DFT results

Compound	Space group	Functional	Remark	Heat of formation [eV per atom]	observed
yttrium aluminum nitride YAlN<sub>2</sub>	No. 156	PBEsol	-	-1.3	-
MoCo2Al	P4/mmm	SevenNet-0 (machine-learned potential)	-	-0.2	-
In2AlNAs2	I-4m2	PBEsol	-	-0.1	-
hafnium titanium silicide Hf<sub>2</sub>TiSi<sub>3</sub>	No. 164	PBEsol	-	-0.6	-
CsCl-type RuSi	-	PBEsol	-	-0.7	RuSi (phase not stated): formation enthalpy -67 kJ/mol, or -0.347 eV/atom (298 K)
intermetallic NiTi<sub>2</sub>	No. 164	r2SCAN	-	-0.1	NiTi2 (Fd-3m): formation enthalpy -20 kcal/mol (298 K)
TaTiGe<sub>2</sub>Si<sub>2</sub>	No. 22	PBEsol	-	-0.5	-
calcium zinc phosphide CaZn<sub>2</sub>P<sub>2</sub>	No. 164	PBEsol+D3(BJ)	doubtful: it includes the strain energy of another functional's geometry	-0.7	-